Calculated properties

[r2SCAN+SOC] YRuAl11 in C2/m, Lu substituting for Y, 1 in 4: D(E) averaged from about 0.4 eV below to about 0.4 eV above EF = 0.389 states/eV per atom
[BEEF-vdW] Sc4Rh8TlInAl2 in I4/mmm: D(E) averaged from about 0.4 eV below to about 0.4 eV above EF = 0.345 states/eV per atom, Sc2Rh4InAl–Sc2Rh4TlAl mixing energy (P4/mmm endmembers as reference) = 0.269 meV atom⁻¹
[HSE06] SnGe3Si10 in R3m, carbon dopant on a silicon site (site 7 of 10), 1 in 30: D(E) averaged from about 0.4 eV below to about 0.4 eV above EF = 0.064 states/eV per atom
[PBEsol] MnFe5Sn2 in Amm2: D(E) averaged from about 0.4 eV below to about 0.4 eV above EF = 0.779 states/eV per atom, spin polarization P close to the Fermi level = -7.56 %, maximum site-projected spin moment = 2.290 μB, Mn3Sn–Fe3Sn mixing energy (P63/mmc endmembers as reference) = -5.542 meV atom⁻¹
[TPSS] Mg9In2Sn in P4/mmm, neutral In interstitial, 24-atom cell: D(E) averaged from about 0.4 eV below to about 0.4 eV above EF = 0.391 states/eV per atom
[r2SCAN-L] NbRu2Al in Fm-3m: D(E) averaged from about 0.4 eV below to about 0.4 eV above EF = 0.094 states/eV per atom
[r2SCAN] NbIr in P4/mmm, Al substituting for Nb, 25% Al: D(E) averaged from about 0.4 eV below to about 0.4 eV above EF = 0.634 states/eV per atom
[HSE06] Mg3Y2Cu in R-3m, neutral missing yttrium atom, 24-atom cell: D(E) averaged from about 0.4 eV below to about 0.4 eV above EF = 0.682 states/eV per atom
[r2SCAN] CeO in Fm-3m, neutral O vacancy, 32-atom cell: D(E) averaged from about 0.4 eV below to about 0.4 eV above EF = 1.878 states/eV per atom
[PBEsol] Ti7Cu3Al4 in P4mm: D(E) averaged from about 0.4 eV below to about 0.4 eV above EF = 0.952 states/eV per atom, GH = 65.75 GPa, Young's modulus (Voigt–Reuss–Hill average) = 168.6 GPa, elastic tensor component C11 = 183.7 GPa, elastic tensor component C12 = 92.13 GPa, elastic tensor component C13 = 105.5 GPa
[r2SCAN] Y3RhSi3 in P-1, bismuth dopant on a silicon site (next to 1 Rh, 1 Si and 7 Y), 1 in 12: D(E) averaged from about 0.4 eV below to about 0.4 eV above EF = 0.518 states/eV per atom
[PBEsol] Pt5Ge2 in C2/c: D(E) averaged from about 0.4 eV below to about 0.4 eV above EF = 0.497 states/eV per atom, GH = 52.29 GPa, Young's modulus (Voigt–Reuss–Hill average) = 143.9 GPa, Poisson's ratio (Voigt–Reuss–Hill average) = 0.377, longitudinal sound velocity vl (polycrystalline) = 3.970 km/s, polycrystalline transverse sound velocity = 1.767 km/s
[PBEsol] Ta9Zn2Pd25 in C2, far pair: D(E) averaged from about 0.4 eV below to about 0.4 eV above EF = 0.445 states/eV per atom, pair binding energy (negative = bound) = 0.423 eV
[SG4] Ta3Ir5 in Cmmm, neutral missing iridium atom (site 3 of 3), 32-atom cell: D(E) averaged from about 0.4 eV below to about 0.4 eV above EF = 0.674 states/eV per atom
[r2SCAN] Y6Rh4Zn5Au in Amm2: D(E) averaged from about 0.4 eV below to about 0.4 eV above EF = 0.690 states/eV per atom
[r2SCAN] Rh3Cu in C2/m: D(E) averaged from about 0.4 eV below to about 0.4 eV above EF = 1.390 states/eV per atom
[BLYP] Zr5Ir3 in P63/mcm, hafnium dopant on a zirconium site (8-fold site), 1 in 20: D(E) averaged from about 0.4 eV below to about 0.4 eV above EF = 0.874 states/eV per atom
[LDA] NbPdSi in Pnma, lead dopant on a niobium site, 25% Pb: D(E) averaged from about 0.4 eV below to about 0.4 eV above EF = 0.553 states/eV per atom
[r2SCAN] Ti2AlN in P63/mmc, Co substituting for Al, 1 in 8: D(E) averaged from about 0.4 eV below to about 0.4 eV above EF = 0.456 states/eV per atom
[vdW-DF3-opt1] Nb in Im-3m, Zn substituting for Nb, 1 in 32: D(E) averaged from about 0.4 eV below to about 0.4 eV above EF = 1.306 states/eV per atom
[r2SCAN] ordered Zr2.5Ti2.5Ge3 in Amm2, neutral missing titanium atom (5-fold site), 32-atom cell: D(E) averaged from about 0.4 eV below to about 0.4 eV above EF = 0.584 states/eV per atom
[HSE06] Y4Rh3Pd in P4/mmm, neutral palladium on the rhodium site (site 2 of 3), 32-atom cell: D(E) averaged from about 0.4 eV below to about 0.4 eV above EF = 0.453 states/eV per atom
[HSE06] Ta3Pd2 in I4/mmm, neutral missing palladium atom, 25-atom cell: D(E) averaged from about 0.4 eV below to about 0.4 eV above EF = 0.589 states/eV per atom
[r2SCAN+rVV10] Ru3CuAl4 in P4/mmm, zinc dopant on an aluminum site, 25% Zn: D(E) averaged from about 0.4 eV below to about 0.4 eV above EF = 0.572 states/eV per atom
[SG4] Y6SiTe3S2 in C2/m: D(E) averaged from about 0.4 eV below to about 0.4 eV above EF = 0.381 states/eV per atom
[LDA] AgCuAl6 in Fm-3m, neutral Al vacancy, 32-atom cell: D(E) averaged from about 0.4 eV below to about 0.4 eV above EF = 0.354 states/eV per atom
[N12] Sr2Pt3AuSi4 in P-4m2, lithium dopant on a gold site, 1 in 4: D(E) averaged from about 0.4 eV below to about 0.4 eV above EF = 0.425 states/eV per atom
[PBEsol] Cu9ZnGa2 in P4/mmm, neutral zinc on the gallium site, 48-atom cell: D(E) averaged from about 0.4 eV below to about 0.4 eV above EF = 0.293 states/eV per atom
[PBEsol] Ca2Cu3Ge in P63/mmc, neutral missing germanium atom, 36-atom cell: D(E) averaged from about 0.4 eV below to about 0.4 eV above EF = 0.432 states/eV per atom
[LDA (VWN)] Ta5CN4 in P-6m2: D(E) averaged from about 0.4 eV below to about 0.4 eV above EF = 0.306 states/eV per atom
[rVV10] ZrPtSe2Te2 in P-3m1, vanadium dopant on a platinum site, 1 in 4: D(E) averaged from about 0.4 eV below to about 0.4 eV above EF = 0.394 states/eV per atom, spin polarization P close to the Fermi level = 13.21 %, M_tot per cell = 0.770 μB, maximum site-projected spin moment = 1.057 μB
[vdW-DF-cx] CrMn2Ga in Fm-3m (remark: doubtful): D(E) averaged from about 0.4 eV below to about 0.4 eV above EF = 0.947 states/eV per atom, spin polarization P close to the Fermi level = -53.73 %, maximum site-projected spin moment = 0.896 μB